Q: What does rev-vdW-DF2 give for the band of the antisymmetric Ru-C stretch of CH bonded to two C and Ru (mixed with the skeletal bend at CH bonded to two C and Ru; one mode per cell) at the reacting site before the step O-Ru(C5H5)* + H2O → O-Ru(OH)* + CpH (earlier: RuCp2 binds at O-H and loses Cp as CpH) on SiO₂(101) (α-cristobalite, 4.9 single silanols/nm²) (cell area 1.6 nm²) (remark: such values missed their lab check in r2SCAN+rVV10)?
A: The vibrational frequency in the harmonic approximation is 465 cm-1.